{"compound": "Sn-doped 3C-SiC (F-43m, 7.6×10²⁰ cm⁻³, 1.56% of C sites substituted)", "system": "periodic dopants in the neutral charge state, lattice vectors of the r2SCAN-relaxed undoped host, spin-orbit effects omitted", "method": "TASK on r2SCAN geometries", "remark": "not checked against measurements", "doped-to-undoped conduction band velocity ratio at the filling level for one electron per dopant, corrected for supercell band folding": 1, "retained spectral weight (unfolded conduction band, at the level for 1 electron/dopant) [%]": 90, "Sn-projected weight of the conduction band at the EF expected for one electron per dopant [%]": 2.7, "projected weight of the undoped conduction band on the atom to be replaced, at the level one electron per dopant would reach [%]": 0.4}
{"compound": "InAs (F-43m) with Mg replacing 3.12% of the In atoms (5.6×10²⁰ cm⁻³)", "system": "periodic impurity array (q = 0), undoped r2SCAN+rVV10 latt. params., w/o SOC", "method": "LAK on r2SCAN geometries", "remark": "not checked against measurements", "v_doped/v_undoped (band velocity at the Fermi surface, supercell folding corrected)": 0.97, "unfolded spectral weight at the Fermi wave vector kF [%]": 99, "contribution of magnesium orbitals to the band on the Fermi surface (FS) [%]": 0.3, "Fermi-surface band character from the original atom on the dopant site, before substitution [%]": 0.8}
{"compound": "Ga-doped 3C-SiC (F-43m, 4.5×10²⁰ cm⁻³, 0.926% of C sites substituted)", "system": "periodic dopants in the neutral charge state, lattice vectors of the r2SCAN-relaxed undoped host, spin-orbit effects omitted", "method": "TASK on r2SCAN geometries", "remark": "not checked against measurements", "band velocity relative to the undoped band's (corrected for the array's band folding, valence band, at the level that one hole per dopant would reach)": 0.97, "Bloch spectral weight retained by the unfolded valence band at the level corresponding to one hole per dopant [%]": 79, "share of the band on Ga (valence band, at the level that one hole per dopant would reach) [%]": 0.4, "share of the band on the replaced atom before doping (valence band, at the level that one hole per dopant would reach) [%]": 0.7}
{"compound": "In2O3:H (Ia-3, 4.17% of O sites, [H] = 1.9×10²¹ cm⁻³)", "system": "periodic dopants in the neutral charge state, lattice vectors of the r2SCAN-relaxed undoped host, spin-orbit effects omitted", "method": "r²SCAN", "remark": "not checked against measurements", "v_doped/v_undoped (band velocity at the Fermi surface, supercell folding corrected)": 0.83, "unfolded spectral weight at the Fermi wave vector kF [%]": 82, "contribution of hydrogen orbitals to the band on the Fermi surface (FS) [%]": 1.0, "Fermi-surface band character from the original atom on the dopant site, before substitution [%]": 1.9}
{"compound": "InGaZnO4 (R3m) with Hf on 25% of the Ga sites (3.1×10²¹ cm⁻³)", "system": "crystal with Ga and Zn in separate layers, periodic array of neutral dopants, at the undoped r2SCAN lattice, no spin-orbit coupling", "method": "TASK on r2SCAN geometries", "remark": "not checked against measurements", "v_doped/v_undoped (band velocity at the Fermi surface, supercell folding corrected)": 1.03, "unfolded spectral weight at the Fermi wave vector kF [%]": 93, "contribution of hafnium orbitals to the band on the Fermi surface (FS) [%]": 1.9, "Fermi-surface band character from the original atom on the dopant site, before substitution [%]": 4.8}
{"compound": "As-substituted Si3Ge (P-4m2, 2.08% of Si atoms replaced, dopant density 7.5×10²⁰ cm⁻³)", "system": "ordered alloy, periodic array of neutral dopants, site beside 2 Si and 2 Ge, at the undoped r2SCAN lattice, site symmetry mm2, no spin-orbit coupling", "method": "LAK on r2SCAN geometries", "remark": "not checked against measurements; another form is close in energy, and other methods may prefer it", "v_doped/v_undoped (band velocity at the Fermi surface, supercell folding corrected)": 0.98, "unfolded spectral weight at the Fermi wave vector kF [%]": 90, "contribution of arsenic orbitals to the band on the Fermi surface (FS) [%]": 5.4, "Fermi-surface band character from the original atom on the dopant site, before substitution [%]": 1.5}
{"compound": "β-Ga2O3 (space group C2/m) doped with 1.6×10²¹ cm⁻³ Zr (4.17% substitution on the Ga sublattice)", "system": "neutral dopant in a periodic supercell, site coordinated by 6 O, undoped r2SCAN lattice parameters, Cs site symmetry, without SOC", "method": "LAK on r2SCAN geometries", "remark": "not checked against measurements", "v_doped/v_undoped (band velocity at the Fermi surface, supercell folding corrected)": 0.98, "unfolded spectral weight at the Fermi wave vector kF [%]": 95, "contribution of zirconium orbitals to the band on the Fermi surface (FS) [%]": 1.2, "Fermi-surface band character from the original atom on the dopant site, before substitution [%]": 2.1}
{"compound": "heavily doped Ge (Fd-3m) with Si substituting for 0.463% of the host atoms (2.0×10²⁰ cm⁻³)", "system": "periodic arrangement of neutral dopant atoms, undoped bulk r2SCAN cell dimensions, without spin-orbit coupling, E_CBM evaluated at L", "method": "TASK on r2SCAN geometries", "remark": "not checked against measurements", "doped-to-undoped conduction band velocity ratio at the filling level for one electron per dopant, corrected for supercell band folding": 1, "retained spectral weight (unfolded conduction band, at the level for 1 electron/dopant) [%]": 100, "Si-projected weight of the conduction band at the EF expected for one electron per dopant [%]": 0.4, "projected weight of the undoped conduction band on the atom to be replaced, at the level one electron per dopant would reach [%]": 0.5}
{"compound": "heavily doped Ge (Fd-3m) with In substituting for 0.463% of the host atoms (2.0×10²⁰ cm⁻³)", "system": "periodic arrangement of neutral dopant atoms, undoped bulk r2SCAN cell dimensions, without spin-orbit coupling, E_CBM evaluated at L", "method": "r²SCAN", "remark": "not checked against measurements", "v_doped/v_undoped (band velocity at the Fermi surface, supercell folding corrected)": 0.99, "unfolded spectral weight at the Fermi wave vector kF [%]": 92, "contribution of indium orbitals to the band on the Fermi surface (FS) [%]": 1.8, "Fermi-surface band character from the original atom on the dopant site, before substitution [%]": 0.5}
{"compound": "Nb-doped 2H-MoS2 (P63/mmc) with 4.17% of Mo sites substituted (7.7×10²⁰ cm⁻³)", "system": "layered bulk, periodic dopants (q = 0), undoped r2SCAN+rVV10 cell, w/o SOC", "method": "HSE06 on r2SCAN+rVV10 geometries", "remark": "not checked against measurements", "v_doped/v_undoped (band velocity at the Fermi surface, supercell folding corrected)": 1.01, "unfolded spectral weight at the Fermi wave vector kF [%]": 88, "contribution of niobium orbitals to the band on the Fermi surface (FS) [%]": 5.7, "Fermi-surface band character from the original atom on the dopant site, before substitution [%]": 2.9}
{"compound": "germanium-doped 4H-SiC (P6_3mc) with [Ge_C] = 3.8×10²⁰ cm⁻³ (0.781% of that sublattice)", "system": "neutral dopant in a periodic supercell, quasi-cubic site with 4 Si neighbors, undoped r2SCAN lattice parameters, 3m site symmetry, without SOC", "method": "LAK on r2SCAN geometries", "remark": "not checked against measurements; another form is close in energy, and other methods may prefer it", "doped-to-undoped conduction band velocity ratio at the filling level for one electron per dopant, corrected for supercell band folding": 0.97, "retained spectral weight (unfolded conduction band, at the level for 1 electron/dopant) [%]": 93, "Ge-projected weight of the conduction band at the EF expected for one electron per dopant [%]": 0.6, "projected weight of the undoped conduction band on the atom to be replaced, at the level one electron per dopant would reach [%]": 0.4}
{"compound": "R3m phase of InGaZnO4 with aluminum impurities occupying 6.25% of the indium lattice sites (7.7×10²⁰ per cm³)", "system": "non-SOC calculation, crystal with distinct Ga and Zn layers, ordered array of charge-neutral dopants, undoped lattice constants from r2SCAN", "method": "LAK on r2SCAN geometries", "remark": "not checked against measurements", "doped-to-undoped conduction band velocity ratio at the filling level for one electron per dopant, corrected for supercell band folding": 0.99, "retained spectral weight (unfolded conduction band, at the level for 1 electron/dopant) [%]": 99, "Al-projected weight of the conduction band at the EF expected for one electron per dopant [%]": 0.4, "projected weight of the undoped conduction band on the atom to be replaced, at the level one electron per dopant would reach [%]": 1.8}
{"compound": "β-Ga2O3 (C2/m) with H on 1.11% of the O sites (6.3×10²⁰ cm⁻³)", "system": "periodic array of neutral dopants, site beside 3 Ga (1 of them tetrahedral), at the undoped r2SCAN lattice, site symmetry m, no spin-orbit coupling", "method": "LAK on r2SCAN geometries", "remark": "not checked against measurements; another form is close in energy, and other methods may prefer it", "v_doped/v_undoped (band velocity at the Fermi surface, supercell folding corrected)": 0.95, "unfolded spectral weight at the Fermi wave vector kF [%]": 94, "contribution of hydrogen orbitals to the band on the Fermi surface (FS) [%]": 0.3, "Fermi-surface band character from the original atom on the dopant site, before substitution [%]": 0.5}
{"compound": "Si (Fd-3m) with Sn on 1.85% of the Si sites (9.2×10²⁰ cm⁻³)", "system": "periodic array of neutral dopants, at the undoped r2SCAN lattice, no spin-orbit coupling", "method": "HSE06 on r2SCAN geometries", "remark": "not checked against measurements", "doped-to-undoped conduction band velocity ratio at the filling level for one electron per dopant, corrected for supercell band folding": 1, "retained spectral weight (unfolded conduction band, at the level for 1 electron/dopant) [%]": 99, "Sn-projected weight of the conduction band at the EF expected for one electron per dopant [%]": 2.3, "projected weight of the undoped conduction band on the atom to be replaced, at the level one electron per dopant would reach [%]": 1.9}
{"compound": "heavily doped Si (Fd-3m) with Al substituting for 0.781% of the host atoms (3.9×10²⁰ cm⁻³)", "system": "periodic dopants in the neutral charge state, lattice vectors of the r2SCAN-relaxed undoped host, spin-orbit effects omitted", "method": "TASK on r2SCAN geometries", "remark": "not checked against measurements", "v_doped/v_undoped (band velocity at the Fermi surface, supercell folding corrected)": 0.96, "unfolded spectral weight at the Fermi wave vector kF [%]": 90, "contribution of aluminum orbitals to the band on the Fermi surface (FS) [%]": 2.7, "Fermi-surface band character from the original atom on the dopant site, before substitution [%]": 0.8}
{"compound": "InAs (F-43m) with Bi replacing 1.56% of the As atoms (2.8×10²⁰ cm⁻³)", "system": "periodic impurity array (q = 0), undoped r2SCAN+rVV10 latt. params., w/o SOC", "method": "r²SCAN", "remark": "not checked against measurements", "doped-to-undoped conduction band velocity ratio at the filling level for one electron per dopant, corrected for supercell band folding": 1, "retained spectral weight (unfolded conduction band, at the level for 1 electron/dopant) [%]": 99, "Bi-projected weight of the conduction band at the EF expected for one electron per dopant [%]": 0.4, "projected weight of the undoped conduction band on the atom to be replaced, at the level one electron per dopant would reach [%]": 0.6}